First-principles data

## β-SiC
PBE0 results
calculated largest energy gap near the Fermi level: 3.004 eV
calculated ε(lowest unoccupied) − ε(highest occupied): 3.004 eV
experimental value: band gap = 2.39 eV (3C)

## orthorhombic hafnium zirconium oxide HfZrO4 (No. 65), (100) surface plane, 13.8 Å thick film
PBE results
ionization potential: 7.4 eV